First-principles data

Cs2Rb3CuSb2 in R-3m, 121Sb Mössbauer spectrum by r2SCAN+rVV10 => chemical isomer shift of antimony with respect to InSb 1.14 mm/s, Sb quadrupole coupling constant -0.70 mm/s, Sb-site V$_{zz}$ 1.59 ×10²¹ V/m², η$_{Q}$(Sb) 0.00